Simulation summary

Ti₂CuH₂ (I4/mmm)
functional: r2SCAN+rVV10
DOS near E_F (about ±0.2 eV): 0.599 states/eV per atom

Sc₂CrC₂ (001) surface (C2/m), 11.0 Å film
functional: r²SCAN
DOS near E_F (about ±0.2 eV): 0.576 states/eV per atom

W₅Mo₄, (100)-oriented slab, about 9 Å thick, with Ru for the outermost W
functional: HSEsol+SOC
DOS near E_F (about ±0.2 eV): 0.556 states/eV per atom

PtNb₂S₆ (C2/m), nanosheet, 2 layers
functional: r2SCAN+rVV10
DOS near E_F (about ±0.2 eV): 0.134 states/eV per atom

CaRhSb₂ (R3m)
functional: PBEsol
DOS near E_F (about ±0.2 eV): 0.406 states/eV per atom
mean magnitude of the group velocity on the Fermi surface: 4.943 10⁵ m/s

Mg2Si (Pnma), (001) surface, 16.0 Å film
functional: PBEsol
DOS near E_F (about ±0.2 eV): 0.217 states/eV per atom

Co₂Ni₃As₂ (110) surface (Ibam), 10.0 Å film
functional: HSE06
DOS near E_F (about ±0.2 eV): 0.433 states/eV per atom

Ir₂PdSi₂ (100) surface (P4/mbm), 10.5 Å film
functional: HSE06
DOS near E_F (about ±0.2 eV): 0.328 states/eV per atom

Zr₂NbTe₆ (C2/m), nanosheet, 2 layers
functional: vdW-DF2
DOS near E_F (about ±0.2 eV): 0.636 states/eV per atom

IrRh₃ (100) surface (I4/mmm), 3.8 Å film
functional: LDA
DOS near E_F (about ±0.2 eV): 2.043 states/eV per atom

HfZr2Rh2NiAl3 (Amm2), (010) surface, 6.1 Å film
functional: PBEsol
remark: doubtful
DOS near E_F (about ±0.2 eV): 1.003 states/eV per atom

Hf4SbAsP2 (P-6m2), (11-20) surface, 5.6 Å film
functional: PBEsol
DOS near E_F (about ±0.2 eV): 0.384 states/eV per atom

Hf₆PtSe₂ (101̄0) surface (P6̄2m), 19.2 Å film
functional: SCAN+rVV10
DOS near E_F (about ±0.2 eV): 0.634 states/eV per atom

TaAu₂Cu (110) surface (P4/mmm), 4.1 Å film
functional: PBEsol
DOS near E_F (about ±0.2 eV): 0.814 states/eV per atom

PdCu₃ (100) surface (I4/mmm), 3.7 Å film
functional: HSE06
remark: doubtful: the k-mesh, or the interpolation on it, may be too coarse
DOS near E_F (about ±0.2 eV): 0.362 states/eV per atom

ordered Zr₀.₈Ti₀.₂In (110) surface (P4/mmm), 4.4 Å film
functional: r²SCAN
DOS near E_F (about ±0.2 eV): 2.080 states/eV per atom